DFT results

Crystal; Space group; Method; 300 K lattice-scattering resistivity in the basal plane [micro-ohm cm]; Phonon contribution to the c-axis resistivity at room temperature [micro-ohm cm]; λep; Average distance an electron travels between collisions at room temperature [nm]; expt.
CoB (cobalt monoboride); I4₁/amd, #141; PBEsol; 37.63; 66.59; 0.383; 2.887; CoB (Pnma): resistivity 76 μΩ cm (298 K)
Zr₂CN; P3m1, #156; r2SCAN; 17.22; 25.49; 0.568; 7.231; -